A copper–nitrogen defect pair (Cu_i–N_O) in alpha-Al2O3 (R-3c) (charge +1, spin 1/2, about C1 symmetry, nucleus: Cu with 1 N at 1.90 Å, 5 O at 1.96 to 2.05 Å and 2 Al at 2.22 to 2.25 Å, part of the defect and with the most spin) was studied in PBEsol on HSE06 geometries (remark: transition-metal guests' couplings missed their lab check; the orbital term is left out, and may be large), where its ⁶³Cu anisotropic hyperfine constant b (A∥ = a + 2b) equals 204 MHz.

interstitial Cl in amorphous In-Ga-Zn oxide (In:Ga:Zn = 2:1:2) was studied in r²SCAN (remark: a learned potential made the glass; not checked against measurements; a lower hop is often missed; one hop doesn't show how mobile it is), where its σ(Ea) over sites, lowest single hop of Cl, q = -1 equals 0.41 eV.

Ge-site Fe impurity at the 90-degree Shockley partial dislocation in Ge (Fd-3m) (Burgers vector 1/6⟨112⟩, line along ⟨110⟩, glide plane (111), core structure: glide set, with the double-period reconstruction, one defect per 16.1 Å of line) was studied in r²SCAN (remark: this method missed its lab check in Si), where its Eb to the dislocation (Eb > 0 attractive), EF − E_VBM = 0.02 eV equals 0.69 eV and its Eb to the dislocation (Eb > 0 attractive), EF − E_VBM = 0.24 eV equals 0.71 eV.

an extra Br atom in amorphous TiSi (mean over cells) was studied in r²SCAN on a learned potential's geometries (remark: an unconverged hop may be higher; the chain of hops may not join up in DFT; a learned potential made the glass), where its ⟨l⟩ along the easiest endless path equals 1.2 Å.

Cadmium at the silicon position (Cd_Si) in Ni3Si (Pm-3m) was studied in r²SCAN, where its Bader charge on Cd equals 0.26 e, its local magnetic moment on Cd equals 0.02 μ_B, its V_rel equals 8.5 Å^3 and its nearest Cd–Ni separation equals 2.55 Å.

Within HSE06 ΔSCF on r²SCAN+rVV10 geometries, an N atom (bonded to 2 C and Zr; one of 2 alike) of intact adsorbed ZrCp(NMe2)3 on fluorinated m-HfO2(-111) at a coverage of 18.3 F atoms nm⁻² (coverage 0.76 per nm²) (remark: not checked against measurements; the surface is metastable, as it has a lower form; partly dissociated, with a bond stretched by over 18%; a bond of the surface opens) is found to have a ΔEB(N 1s) referenced to the mean of 3 N atoms bonded to 2 C and Zr in gas-phase CpZr(NMe2)3 of 1.57 eV.

The band of the Hf-Cl stretch of Cl bonded to Hf (2 modes per cell) at the reacting site after the step O-HfCl3* + H2O2 → O-HfCl2(OOH)* + HCl (earlier: HfCl4 binds at O-H and loses Cl as HCl) on OH-terminated α-cristobalite SiO2(101) with 4.9 single Si-OH groups per nm² (1.6 nm² cell) was studied in r²SCAN+rVV10 (remark: such values missed their lab check in r2SCAN+rVV10; the product may have lower forms; less sure, as it couples to atoms that were held), where its harmonic wavenumber of the lowest mode in the band equals 332 cm^-1, its harmonic frequency ω of the band's highest-frequency mode equals 363 cm^-1, its harmonic infrared absorption frequency for surface-normal polarisation equals 363 cm^-1 and its IR frequency in the harmonic approximation, with the E-field along the surface equals 350 cm^-1.

Co on Al's site in Al8SbAs7 (F-43m) (an ordered alloy, on the 16e site with 3 As + 1 Sb neighbours at a mean 2.49 Å) was studied in r²SCAN with HSE06 band edges (remark: a further charge may be stable; this method missed its lab check), where its most positive thermodynamically stable charge state equals 0.00 e and its lower end of the stable charge-state range equals -1 e.

An O atom (neighbours Ga at 1.78 Å (which has 4 O), Ga at 1.86 Å (5 O); 2.41 Å from the defect) at an O vacancy (charge +2; the missing O was bonded to 3 Ga; nearest metals Ga at 1.9 Å, Ga at 2.2 Å, Ga at 2.8 Å, Ga at 3.0 Å and Ga at 3.3 Å) in amorphous InGaO_x (In/Ga = 1/5) was studied in r²SCAN with a full core hole (remark: such values missed their lab check; a learned potential made the glass; includes a lasting rearrangement of the glass), where its shift in the O K-edge absorption threshold with respect to the same atom without the defect equals -1.18 eV and its O K-edge absorption centroid shift relative to the same atom without the defect equals -0.43 eV.

A surface Co atom (bonded to 9 Co, and to Cl and Hf of the adsorbate; 0.1 Å above the adsorbate-free surface's top heavy atom; one of 2 alike) beside intact adsorbed HfCp2Cl2 on bare Co(0001) (coverage 1.19 per nm²) was studied in PBEsol ΔSCF on r²SCAN+rVV10 geometries (remark: its lab check passed, but had no case like this; its calibration, in a metal, may not carry over; about the mean of a spin-split line), where its Co 2p3/2 core-level binding energy relative to EF (calibrated against one experimental peak) equals 778.13 eV.

A vacancy–scandium defect pair (V_N–Sc_Al) in wurtzite AlN (charge +2, spin 1/2, about Cs symmetry, nucleus: Al with 3 N at 1.82 to 1.84 Å, 3.25 Å from the atom with the most spin, mean of 2 alike) was studied in PBEsol on HSE06 geometries (remark: the isotropic part lacks core polarization), where its isotropic component of the aluminum-27 hyperfine interaction equals 57.9 MHz and its ²⁷Al dipolar hyperfine coupling b (A∥ = a_iso + 2b) equals 12.4 MHz.

an O vacancy with added Cl near the interface of amorphous Al2O3 on amorphous SiO2 (1.2 Å into the amorphous Al2O3 from interface 1) was studied in r²SCAN (remark: one site in one model; shallow levels aren't counted; includes a wider rearrangement of the stack), where its most stable defect charge state with the Fermi energy at the amorphous Al2O3 valence-band edge equals 1 e and its equilibrium charge state at EF = EC in a-Al2O3 equals -1 e.

An In atom (bonded to 6 O at 2.09 to 2.36 Å) (the lower in coupling of 2 such) in amorphous In2O3 (defect-free, quenched sample 5) was studied in HSE06 on r²SCAN geometries (remark: such values missed their lab check, which had only other elements; a learned potential made the glass), where its ¹¹⁵In NQCC (C_Q) equals -165 MHz.

Within r²SCAN+rVV10, the etch step (*N)2SiCl2 + HCl(g) → (*N)SiCl3 + *NH (HCl breaking the Si-N back bond; once the site has reacted with 1 HCl; the site also has a dative bond to *NH2) on β-Si3N4(0001) with a mixed termination of 6.0 NH and 6.0 Cl per nm² (1.50 nm² cell) (remark: other bonds change too; the saddle covers only a later part of the step) is found to have a Si-Cl distance at the transition state (a bond that the reaction forms) of 2.50 Å, a N-H distance at the transition state (a bond that the reaction forms) of 1.79 Å, a scissile Cl–H bond length in the transition structure of 1.35 Å, a scissile Si–N bond length in the transition structure of 2.03 Å and a ν_imag(TS) (lower bound) of 262 cm^-1.

gaseous CoCl2(thf) (name: dichloro(tetrahydrofuran)cobalt) was studied in G0W0@ωB97X-D3(BJ)//ωB97X-D3(BJ) (remark: not checked against measurements), where its BE of occupied level 13 (levels counted from the highest, degeneracies grouped) equals 12.0 eV, its BE of occupied level 14 (levels counted from the highest, degeneracies grouped) equals 12.8 eV, its BE of occupied level 15 (levels counted from the highest, degeneracies grouped) equals 12.8 eV, its BE of occupied level 16 (levels counted from the highest, degeneracies grouped) equals 13.1 eV, its BE of occupied level 17 (levels counted from the highest, degeneracies grouped) equals 13.2 eV and its BE of occupied level 18 (levels counted from the highest, degeneracies grouped) equals 13.4 eV.

the aqueous oxidation of the Si-Ge bond of Si(OH)-Ge at a corner of a ten-atom cage cut from silicon and capped with H, as on a (111) face, with Si elsewhere (a cluster model of SiGe) by HO2⁻ (3 further explicit waters, etchant at 1 mol/L, multistep oxidation) was studied in r²SCAN-D4/SMD//B3LYP-D4 (remark: this method missed its lab check; the change with temperature is unreliable; ωB97M-V's barriers for Ge and SiGe are far above those from measured etch rates), where its log10 of the per-bond transition state theory rate in s⁻¹ at 80 °C in 1 M etchant equals 5.8.

a substrate-free HfO2 film 6 cation layers thick, cut parallel to the (-111) plane of the monoclinic P21/c crystal (with 2 H2O taken up on each face, doped with 2 La for Hf and 1 O vacancy per 44 Å² cell, dopants in the middle layers) was studied in r²SCAN+rVV10 (remark: not checked against measurements), where its avg. effective CN of La equals 6.6, its average La–ligand distance in the first coordination shell equals 2.404 Å, its average Bader effective charge of La equals 2.13 e, its smallest lanthanum–lanthanum spacing equals 3.62 Å, its closest La-to-O-vacancy distance equals 1.61 Å and its change in bond vectors far from the dopant atoms (mean) equals 0.05 Å.

A Ru atom (in C6H8Ru; bonded to 4 C, and to O and 3 Ru of the surface) of reacted (benzene)(1,3-cyclohexadiene)ruthenium (split into C6H8Ru (on O and Ru) and C6H6 (with no bond to the surface)) on Ru(0001) with a quarter monolayer of atomic oxygen adsorbed at hcp hollows in a (2×2) arrangement (coverage 0.99 per nm²) was studied in PBEsol ΔSCF on r²SCAN+rVV10 geometries (remark: not checked against measurements; other products may be lower; less sure for a transition metal in a compound), where its core-level Ru 3d5/2 binding-energy shift (relative to Ru bonded to 10 C in gaseous Ru(C6H6)(chd), after adding the adsorbate-free surface's work function) equals -0.40 eV.

A titanium–magnesium defect pair (Ti_Hf–Mg_Hf) in ordered Hf0.5Zr0.5O2 (Pc) (an ordered alloy, in its lowest form at each charge) was studied in DD-r²SCAN (remark: not checked against measurements), where its relaxation volume ΔV_rel of the -2 charge state, Fermi energy at the valence band edge equals -0.9 Å^3, its V_rel (q = -2, EF = CBM) equals -5.2 Å^3, its formation energy shift per percent of tensile biaxial (001) strain, q = -2, at EF = EV equals 42 meV/% and its first derivative of the defect formation energy with respect to tensile strain, [100] uniaxial stress, q = -2, Fermi level pinned at the top of the valence band equals 34 meV/%.

Within transition-state theory on r²SCAN+rVV10, the reaction GeH3C4H9(g) → GeH2C4H9* + H* (dissociative adsorption; GeH2C4H9 goes to the Si adatom and H to the Si rest atom) at an adatom and the nearest rest atom (bare Si and bare Si) on clean Si(111)-(2×2) adatom reconstruction (1.54 nm² cell) (remark: this method missed its lab check on barriers; a barrierless path may exist; a lower path may exist) is found to have a log10 k (s⁻¹) for barrier crossing from the adsorbed state, 400 °C of 7.2, a log10 k (s⁻¹) for barrier crossing from the adsorbed state, 600 °C of 8.4, a log10 k (s⁻¹) for barrier crossing from the adsorbed state, 800 °C of 9.2 and a log10 k (s⁻¹) for barrier crossing from the adsorbed state, 1000 °C of 9.8.

Within DD-PBE0 on HSE06 geometries, silver at the gallium position (Ag_Ga) in ZB AsGa (charge -1, spin 1/2, about C1 symmetry) (remark: sensitive to the k-mesh) is found to have a total spin-up minus spin-down population of the Ag atoms of 0.12 electrons, a total spin-up minus spin-down population of the As atoms of 0.75 electrons and a total spin-up minus spin-down population of the Ga atoms of 0.13 electrons.

Within HSE06 on r²SCAN geometries, an O atom (bonded to 3 Ga and 1 Zn at 1.87 to 2.18 Å) in amorphous Ga-Zn oxide (Ga:Zn = 5:1) (defect-free, quenched sample 5) (remark: such values missed their lab check; a learned potential made the glass) is found to have a ¹⁷O quadrupole coupling constant (C_Q) of -2.98 MHz.

Within r²SCAN, Sr-doped wurtzite Zn0.67Mg0.33O with Sr on 16.7% of cation sites (stress-free, one quasi-random Zn24Mg16Sr8O48 cell, single domain) (remark: not checked against measurements) is found to have a second-order elastic constant C11 of 155 GPa, a second-order elastic constant C12 of 96 GPa, a second-order elastic constant C13 of 89 GPa, a second-order elastic constant C33 of 158 GPa and a second-order elastic constant C44 of 34 GPa.

the vapor-phase conversion of BHBr2 and SiH4 into BH2Br and SiH3Br by exchange of ligands was studied in r²SCAN-D4//ωB97X-D3(BJ) (remark: not checked against measurements), where its heat of reaction ΔH at 298 K equals -2.6 kJ mol⁻¹.